First-principles data

When adsorbed Si<sub>2</sub>H<sub>6</sub> reacting with adsorbed Cl to give adsorbed SiH<sub>3</sub>SiH<sub>2</sub> plus adsorbed HCl on the Si-terminated (10-12) surface of NbSi<sub>2</sub> precovered with 9.1 Cl per nm² (simulation cell of 1.53 nm² in the surface plane) is calculated with harmonic transition-state theory on rev-vdW-DF2 (remark: this method missed its lab check on clean surfaces' barriers; the surface itself rearranges; the layer rearranges into a lower form than its reference; an adsorbed state may be short-lived; it may split as it lands; the layer rearranges into a higher form than its reference, and a lower one may exist; the layer has a lower arrangement that the search missed; the barrier may be too high, as the path starts above the reactants' lowest state; the search may have missed a lower arrangement of the layer; may include a further rebuilding of the surface), the log10 of the forward rate constant in s⁻¹ at 200 °C, per site at unit coverages is -12.1, the log10 of the forward rate constant in s⁻¹ at 300 °C, per site at unit coverages is -7.9 and the log10 of the forward rate constant in s⁻¹ at 400 °C, per site at unit coverages is -5.0.